Calculated properties

At the DFT (PBEsol) level, S_Ru at the Σ5(310)[001] STGB in RuAl (CsCl structure) (1.18 solute atoms per nm²) (remark: not checked against measurements) shows an energy of segregation from the same kind of site in bulk RuAl to the most stable site (negative if bound) of -2.45 eV.